Calculated properties

| compound | symmetry | case | functional | remark | work function [eV] |
|---|---|---|---|---|---|
| Y2SnC (10-10) | P63/mmc | film thickness 15.5 Å | DFT-PBEsol | - | 3.1 |
| PtPd8Zn2 | C2/m | (100) surface, 13.4 Å film | DFT (LDA) | - | 4.8 |
| Sc5CoAg4 (110) | P4/mmm | film thickness 4.6 Å | r2SCAN+rVV10 | - | 3.6 |
| NbCrS5 | P21/m | nanosheet, thickness 1 layer | HISS | doubtful: the differences between the cells may be largely numerical noise or rounding | 5.7 |
| CeSi2 (110) | I41/amd | film thickness 7.1 Å | DFT (r2SCAN) | - | 3.7 |
| Hf5MoRu4 (101) | P4/mmm | film thickness 9.5 Å | DFT (r2SCAN) | - | 3.7 |
| CoCrAs2 (100) | Pmn21 | film thickness 10.4 Å | hybrid DFT (HSE06) | doubtful | 4.7 |
| MoRu2Al (110) | P4/mmm | film thickness 6.3 Å | r2SCAN+SOC | - | 4.8 |